Computed values

V2NbCu3 (space group P4/mmm, No. 123) by PBEsol => computed band gap 0.00 eV